Computed values

Q: What does r2SCAN on r2SCAN+rVV10 geometries give for a freestanding polar orthorhombic (Pmn2_1) HfO₂ (011) slab with 5 cation layers (indexed on a 3.4 × 5.1 × 3.8 Å cell, with 2 H2O taken up on each face per 43 Å² cell, faces named by its polarization as cut) (remark: not checked against measurements; the film left that phase as it relaxed, and what it became depends on the search)?
A: The excess energy per surface area (mean of both faces, relative to the crystal and free H2O at 0 K) is -0.135 J/m² and the energy relative to the bulk monoclinic (P21/c) phase and free H2O at 0 K is 88.5 meV per cation.